DFT results

crystal & system & theory & remark & mean energy change of the reaction on going from zero to this coverage [eV] \\
\hline
α-quartz SiO2(10-10) with 7.6 vicinal silanols per nm², after replacing 7.6 OH per nm² by Cl & reaction OH(surface) + 1/2 Cl2(g) → Cl(surface) + 1/2 O2(g) + 1/2 H2(g), 1.31 nm² cell & RPBE//r²SCAN+rVV10 & not checked against measurements & 1.94 \\
HfN(100) + 4.9 F/nm² (adsorbed on the bare surface) & reaction HF(g) → F(surface) + 1/2 H2(g), 0.81 nm² cell & r²SCAN+rVV10 & not checked against measurements; r2SCAN+rVV10's magnetism here may be an artefact & -2.68 \\